1. IrCuAl3 in P3m1, -3.6% biaxial strain in the (10-10) plane: DFT-PBEsol density of states within about 0.2 eV of the Fermi level 0.210 states/eV per atom
2. γ-nickel: DFT-r2SCAN density of states within about 0.2 eV of the Fermi level 1.250 states/eV per atom, mean Fermi velocity 3.517 10⁵ m/s, spin polarisation near the Fermi level -77.08 %, shear modulus (Hill average) 109.1 GPa, Young's modulus (Hill average) 280.6 GPa, elastic constant C11 312.0 GPa; vs experimental value: shear modulus = 77 GPa (approximate), Young's modulus = 207 GPa, C11 = 261 GPa
3. MgCd2CoO4 in P3m1, trigonal: DFT-r2SCAN (remark: not the ground state) density of states within about 0.2 eV of the Fermi level 0.147 states/eV per atom, spin polarisation near the Fermi level -91.06 %, largest spin moment on one atom 2.438 μB
4. Ba2BiTaO6 in P4/mmm, tetragonal, at 2.5 GPa: DFT-PBE density of states within about 0.2 eV of the Fermi level 0.085 states/eV per atom
5. SnGe2Si5 in P3m1, trigonal, +0.8% biaxial strain in the (0001) plane: GFN1-xTB (tight binding) density of states within about 0.2 eV of the Fermi level 0.088 states/eV per atom, energy relative to the unstrained cell 1.342 meV/atom, mean in-plane stress, positive in tension 1.173 GPa
6. FeCo2Pt2 in I4/mmm: TPSS density of states within about 0.2 eV of the Fermi level 0.830 states/eV per atom, spin polarisation near the Fermi level -53.80 %, largest spin moment on one atom 2.759 μB
7. CuVOTe in P4/nmm, tetragonal: DFT-PBE density of states within about 0.2 eV of the Fermi level 0.470 states/eV per atom, spin polarisation near the Fermi level 71.42 %, largest spin moment on one atom 1.824 μB
8. D019 Ti3Sn: DFT-PBE density of states within about 0.2 eV of the Fermi level 1.023 states/eV per atom
9. AuSn8Sb in C222, orthorhombic, at 8 GPa: DFT-PBE density of states within about 0.2 eV of the Fermi level 0.502 states/eV per atom
10. Zr2SiGe in Pmmm, orthorhombic: WC density of states within about 0.2 eV of the Fermi level 0.432 states/eV per atom
11. VTi2S2Se4 in C2/m, monoclinic, on the lattice of VSn2S2Se4: PBE+D3(BJ) density of states within about 0.2 eV of the Fermi level 0.656 states/eV per atom, spin polarisation near the Fermi level 71.56 %, largest spin moment on one atom 1.377 μB
12. Pb2TiNbO6 in P4/mmm, tetragonal: AM05 density of states within about 0.2 eV of the Fermi level 0.233 states/eV per atom